PET-OMat-S (machine-learned potential) gives SrCaMg5Ag (space group Pm) (remark: doubtful: the cell and its end members may not have kept one structure) an energy of mixing from SrCaAg6 and SrCaMg6 in the Pmm2 structure of -34.33 meV/atom.